DFT results

## near-interface O vacancy with incorporated NH in model 2 of the a-SiO2/a-InGaZnO4 stack, 1.7 Å into the a-SiO2 from interface 1
r2SCAN results
remark: one site in one model; shallow levels aren't counted
stable charge across the gap of amorphous InGaZnO4: 0.00 e

## near-interfacial V_O in an amorphous HfO2/InGaZnO4 bilayer, both layers amorphous, 1.9 Å into the a-HfO2 from interface 1
r2SCAN results
remark: one site in one model; shallow levels aren't counted; includes a wider rearrangement of the stack; a lower structure may be missing
stable charge across the gap of amorphous InGaZnO4: 2 e

## near-interfacial V_O in an amorphous Al2O3/InGaZnO4 bilayer, both layers amorphous, 2.0 Å into the a-Al2O3 from interface 1
HSE06 results
remark: one site in one model; shallow levels aren't counted; a lower structure may be missing
stable charge across the gap of amorphous InGaZnO4: 2 e